[LDA] ordered Zr0.5Ti0.5Si0.75Ge0.25 [No. 1], neutral O interstitial, 32 atoms per supercell: near-Fermi-level density of states (DOS, window half-width ≈ 0.4 eV) = 0.425 states/eV per atom
[r²SCAN] Mo5B2Si [Fmmm], Zn substituting for Si, 1 in 4: near-Fermi-level density of states (DOS, window half-width ≈ 0.4 eV) = 0.556 states/eV per atom
[LDA] Nb, substitutional Mn, 6.25% Mn-doped: near-Fermi-level density of states (DOS, window half-width ≈ 0.4 eV) = 1.142 states/eV per atom
[RPBE] intermetallic MoPtNi [No. 44], neutral Pt antisite on the Ni site, 27 atoms per supercell: near-Fermi-level density of states (DOS, window half-width ≈ 0.4 eV) = 0.660 states/eV per atom
[r²SCAN] A15 Mo3Si [Pm-3n], W substituting for Mo, 16.7% W: near-Fermi-level density of states (DOS, window half-width ≈ 0.4 eV) = 0.435 states/eV per atom
[PBE] intermetallic ErYFe4 [No. 216], substitutional Lu on the Er site, substitution level 1/4: near-Fermi-level density of states (DOS, window half-width ≈ 0.4 eV) = 1.473 states/eV per atom, spin polarization near E_F = -44.63 %, total magnetization of the cell = 33.95 Bohr magnetons, largest local magnetic moment (spin contribution) = 2.447 Bohr magnetons
[r²SCAN] TaMoN2 (tantalum molybdenum nitride) [No. 156], substitutional C on the N site (site 4 of 4), 25% C-doped (remark: doubtful: the average over energy may be far from the value at the Fermi level itself, and can even change the other way): near-Fermi-level density of states (DOS, window half-width ≈ 0.4 eV) = 0.362 states/eV per atom
[PBEsol] intermetallic Pt3CuAl4 [No. 146] (remark: doubtful): near-Fermi-level density of states (DOS, window half-width ≈ 0.4 eV) = 0.220 states/eV per atom
[r²SCAN] KCu4S3 (potassium copper sulfide) [No. 123] (remark: doubtful): near-Fermi-level density of states (DOS, window half-width ≈ 0.4 eV) = 0.402 states/eV per atom
[WC] B1 InN, neutral In vacancy defect, 32 atoms per supercell (remark: doubtful): near-Fermi-level density of states (DOS, window half-width ≈ 0.4 eV) = 0.388 states/eV per atom
[PBE] intermetallic Fe2Co [No. 155], neutral Fe antisite on the Co site, 24 atoms per supercell: near-Fermi-level density of states (DOS, window half-width ≈ 0.4 eV) = 1.492 states/eV per atom
[LDA] NbWSe4 (niobium tungsten selenide) [No. 6]: near-Fermi-level density of states (DOS, window half-width ≈ 0.4 eV) = 0.454 states/eV per atom